Crystal; Symmetry; Theory; Result
Ir2 O5 Sr1; P42/mnm; r2SCAN+rVV10; volume 12.2 Å³/atom
Na3 Pb1 Se1; R-3m; HSE06 with spin-orbit coupling; calculated band gap 0.47 eV
Bi1 Pt5 Y2; P-3m1; r²SCAN; magnetic moment 0.00 μB/atom
La6O8(O2); C2/m; r²SCAN; volume 16.1 Å³/atom